(0001) hcp Rh surface (P63/mmc, hexagonal), thickness t = 11.0 Å by MEAM (force field) → γ_surf 2.5 J/m²